Si3≡Si• dangling bond near the HfO₂/Si(001) interface, 0.7 Å into the Si from interface 2, the lower (001) face of Si against HfO2, total charge 0, reaction: Si-H + HF → Si-F + H2; HISS + transition-state theory with a kT/h prefactor (remark: one path at one site in one model; not checked against measurements); log10 of the ZPE-corrected forward rate constant in s⁻¹ at 125 °C: -7.0; log10 of the ZPE-corrected forward rate constant in s⁻¹ at 400 °C: 1.4; log10 kr (s⁻¹, ZPE-corrected, T = 125 °C): -18.3; log10 kr (s⁻¹, ZPE-corrected, T = 400 °C): -5.3
Ni₂Al₃ [P3̄m1], vacancy-assisted rhenium migration, substitutional on the Ni site, paired with V_Ni; DFT (r2SCAN) (remark: this method missed its lab check); Q at fixed vacancy concentration: 2.28 eV
amorphous In-Zn-O with In:Zn = 2:1, Zn atom (bonded to 4 O; 2.58 Å from the defect) at an O vacancy (charge +2; the missing O was bonded to 2 In and 1 Zn; nearest metals In at 2.4 Å, Zn at 2.6 Å, In at 2.8 Å, In at 3.0 Å and In at 3.1 Å); DFT (r2SCAN) (remark: such values missed their lab check; a learned potential made the glass); ⁶⁷Zn NMR quadrupolar coupling parameter C_Q: 57.1 MHz; quadrupolar asymmetry parameter ηQ: 0.12
ZnInGaO₄ [R3m], point defect Mn_Ga, charge-neutral defect with 4 unpaired electrons, ordered configuration, averaged over crystal directions; r2SCAN + T-matrix and Boltzmann transport (remark: this method missed its lab check; leaves out scattering by the defect's spin or reorientation; the real, disordered material conducts heat much less well); defect density threshold for 10% suppression of κph at T = 300 K: 4.6e+20 cm⁻³
SiO₂/4H-SiC(11̄00), O atom (bonded to 1 H at 1.04 Å and 2 Si at 1.74 to 1.79 Å; bonded to the added H; 0.4 Å into the amorphous SiO2 from the interface) at interstitial H (charge +1; 1.3 Å into the amorphous SiO2 from the interface) in a stack; PBEsol ΔSCF on HSE06 geometries (remark: atoms' shifts narrowly missed their lab check; one small model of the interface); defect-induced shift in the O 1s binding energy of the same atom: 2.68 eV; ΔEB^initial(O 1s) vs. the same atom without the defect: 2.56 eV; final-state (screening) contribution to the O 1s binding energy shift relative to the same atom in the defect-free structure: 0.12 eV
amorphous Ga-Zn-O with Ga:Zn = 5:1, O atom (bonded to 3 Ga; to 3 Ga and 1 Zn without the defect; 3.18 Å from the defect) at interstitial H (charge -1; as a hydroxyl; nearest metals Ga at 2.4 Å, Ga at 2.5 Å, Ga at 2.6 Å, Ga at 3.1 Å and Ga at 3.2 Å); DFT (r2SCAN) (remark: not checked against measurements; a learned potential made the glass; metals trap two of the electrons; includes a lasting rearrangement of the glass; without the cell's charged background, about 0.2 eV higher per unit of positive charge; with the core hole its sign may differ); initial-state contribution to the O 1s binding energy shift from the average over O atoms in the defect-free film: 0.10 eV; initial-state chemical shift of the O 1s XPS binding energy from the same atom's defect-free value: 0.22 eV
O vacancy near the amorphous SiO₂/β-Ga₂O₃(2̄01) interface, 5.1 Å into the amorphous SiO2 from interface 1, total charge 0, reaction: Si-Si + H2 → Si-H + H-Si; r2SCAN+rVV10 + transition-state theory with a kT/h prefactor (remark: one path at one site in one model; the reactants have a lower arrangement; not checked against measurements); log10 of the ZPE-corrected forward rate constant in s⁻¹ at 125 °C: -9.0; log10 of the ZPE-corrected forward rate constant in s⁻¹ at 400 °C: 0.2
the reaction Ir(EtCp)(chd)* → Ir(cyclo[C(CH2CH2)CHCHCHCH])(chd)* + H* on Ir(100), chd: 1,3-cyclohexadiene; harmonic transition-state theory on optB88-vdW//rev-vdW-DF2 (remark: the same calculation in rev-vdW-DF2 missed its lab check on barriers; an adsorbed state has a lower form, perhaps behind a barrier); 200 °C forward rate constant, log10(k/s⁻¹): 5.5; 300 °C forward rate constant, log10(k/s⁻¹): 6.7; 400 °C forward rate constant, log10(k/s⁻¹): 7.5
CH₃CH₂I(ads) → CH₂CH₂I(ads) + H(ads) on acetylacetonate-covered Mo(110) (2.3 ligands/nm²), 1.75 nm² cell, acac: acetylacetonate; harmonic transition-state theory on rev-vdW-DF2 (remark: this method missed its lab check on clean surfaces' barriers; the layer has a lower arrangement that the search missed; the path may rise further; any barrier to entering the layer is left out; only an estimate, as no saddle converged; may be too fast, as any rise to the separated fragments isn't counted; a reactant or product has no intact minimum; further bonds break past the saddle); common logarithm of the reaction probability per surface collision from the gas phase at 300 °C, layer blocking not included: 0.0
gas-phase reaction VOCl₃ + HN(CH₃)₂ → VO(N(CH₃)₂)Cl₂ + HCl; r2SCAN-D4//ωB97X-D3(BJ) (remark: the same calculation in ωB97M-V missed its lab check on transition metals' reaction enthalpies); enthalpy of reaction at 298 K: -17.5 kJ mol⁻¹
SiH₂Cl₂* → SiH₂Cl* + Cl* on Co-precovered, Si-terminated CoSi₂(111) (5.4 Co/nm²), 1.12 nm² of surface per periodic cell; harmonic transition-state theory on r2SCAN+rVV10//rev-vdW-DF2 (remark: the same calculation in rev-vdW-DF2 missed its lab check on clean surfaces' barriers; may include the slab's own magnetism; an adsorbed state may be short-lived; it may split as it lands; the barrier may be far too high, as the path may not begin at the reactant's lowest pose; the program warned about an electronic state); 200 °C forward rate constant, log10(k/s⁻¹): -7.8; 300 °C forward rate constant, log10(k/s⁻¹): -4.2; 400 °C forward rate constant, log10(k/s⁻¹): -1.6
HfZrO₄ [Pc], point defect Cr_Hf, net spin moment: 1 μB for charge +1, 2 μB for charge 0; DFT (r2SCAN); ΔQ (+1/0): 2.81 amu^½ Å; maximum atomic displacement between charge states +1 and 0: 0.26 Å
polar o-HfO₂ with 12.5% of the cations replaced by Ti, (111) epitaxial film, biaxial strain of 0%, alloy modelled by one Hf₂₈Ti₄O₆₄ SQS, spatially uniform switching where the spacer layers turn polar and the polar layers turn into spacers; r2SCAN+rVV10; cell volume per cation at the saddle point: 33.99 Å³; computed band gap (at the transition state): 3.68 eV
surface reaction CHCHCCHC* → CHCCHC* + CH* on the Si termination of HfSi(210) indexed with b < c < a; rev-vdW-DF2 (remark: not checked against measurements); reaction energy relative to isolated adsorbed species, without coadsorbate interactions: 0.69 eV
bare TiN(100), reaction Ta(NMe2)5 → Ta(NMe2)4* + NMe2* (dissociative adsorption), 1.16 nm² cell; r2SCAN+rVV10 (remark: crowded by its periodic images; its electronic state is in doubt); d(Ta–N) at the TS (bond cleaved): 2.62 Å; lower bound on the imaginary frequency of the transition state: 45 1/cm
polar o-ZrO₂ with 6.25% of the cations replaced by La and 1.56% of the O sites left vacant as compensation, Zr₃₀La₂O₆₃ SQS (one configuration), (001) film strained biaxially by 0%, collective polarization reversal, o-t-o path; DFT (r2SCAN) (remark: not checked against measurements); polarization switching barrier: 42.7 meV per formula unit; energy of the switched state relative to the initial state, with the dopant sites unchanged: 37.7 meV per formula unit; switched charge density along c divided by two (Ps): 43.2 μC/cm²
hexagonal La₂O₃, point defect Si_La, N↑ − N↓ equivalent to 1 μB at q = 0 and 0 μB at q = -1, higher-lying local minimum at q = -1; hybrid DFT (HSE06) (remark: one charge is never the lowest (negative U); depends on the cell's size; the host also self-traps holes; such energies were too low in their lab check); vertical PL energy, valence band hole captured by the defect at q = -1: 4.10 eV
amorphous Ga-Zn oxide (Ga:Zn = 1:2), Zn atom (neighbours O at 1.88, 1.92, 1.99 and 2.04 Å; nearest metal Zn at 2.94 Å; 2.89 Å from the defect) at an O vacancy (charge +2; the missing O was bonded to 1 Ga and 3 Zn; nearest metals Zn at 2.5 Å, Zn at 2.7 Å, Zn at 2.8 Å, Zn at 2.9 Å and Ga at 3.0 Å); LAK ΔSCF on r2SCAN geometries (remark: not checked against measurements; a learned potential made the glass; includes a lasting rearrangement of the glass; without the cell's charged background, about 0.2 eV higher per unit of positive charge); Zn 2p BE shift vs. mean Zn BE of the defect-free film: -1.04 eV
rutile GeO₂, Al_Ge-Al_Ge, charge 0, spin 1, about Cs symmetry, nucleus: Al with 6 O at 1.82 to 1.98 Å, part of the defect, 1.98 Å from the atom with the most spin; r2SCAN on HSE06 geometries (remark: the isotropic part lacks core polarization); a_iso(²⁷Al): -12.6 MHz; b(²⁷Al) = (A∥ − A_iso)/2: -0.30 MHz
Co diffusion in bulk hcp Ru; DFT-PBEsol (remark: the same calculation in r2SCAN missed its lab check); Em(Co_Ru–V_Ru): 2.17 eV
bilayer of GaSe-type GaInS2 (S-In-Ga-S from the bottom) on ZrS2 midway between AbC AccA and AbC BaaB stacking, sites labeled bottom to top, uppercase for anions and lowercase for cations, strained to the same lattice parameter; DFT (LDA) (remark: not checked against measurements); energy relative to AbC AccA stacking: 22.13 meV per unit cell; van der Waals gap (distance between facing atomic planes): 2.965 Å; electrostatic potential jump from the vacuum below to the vacuum above: 426.7 mV
single Pd adatom on a pseudomorphic Pd monolayer on Cu(100); r2SCAN+rVV10 (remark: the added element's arrangement is assumed); nearest Pd neighbor distance in the transition-state geometry of the most favorable hop: 2.55 Å; height h at the TS of the most favorable hop, above the top atom of the clean surface: 2.00 Å; net atomic charge from Bader analysis at the saddle of the easiest hop: 0.00 e; Hirshfeld spin moment (absolute value) of the diffusing adatom at the top of the lowest hopping barrier: 0.00 Bohr magnetons
TaN [P6̄m2], vacancy-assisted iridium migration, substitutional on the N site, paired with a N vacancy, chemical potentials limited by the elemental phases or spontaneous vacancy formation, competing compounds neglected; PBEsol on r2SCAN geometries (remark: the same calculation in r2SCAN missed its lab check; diffusion in real samples may be far faster); activation energy of diffusion with equilibrium vacancies, Ta-rich: 4.79 eV; activation energy of diffusion with equilibrium vacancies, N-rich: 7.46 eV
the aqueous cleavage of the Si-O bond of Si(CH3)2(OH)-OSi(OH)3 (a cluster model of a low-k organosilicate) by HO2⁻ (keeping its O-O bond), 3 further explicit waters, etchant at 1 mol/L, associative path; ωB97M-V/SMD//B3LYP-D4 (remark: this method missed its lab check); overall free-energy barrier ΔG‡ (25 °C, largest climb from the reactants or any earlier minimum): 61.9 kJ mol⁻¹; log₁₀(k_TST/s⁻¹) per bond (25 °C, [etchant] = 1 M): 1.9; log10 of the bimolecular Eyring rate constant per bond (L mol⁻¹ s⁻¹, 25 °C, dilute limit): 5.3